Computed values

formula, space group, theory, first-shell ⟨d⟩ at the S site [angstrom]
indium scandium aluminum sulfide (InScAl₂S₆), Cm, DFT (r2SCAN), 2.386
tantalum niobium sulfide (TaNbS₅), Cm, DFT-PBEsol, 2.425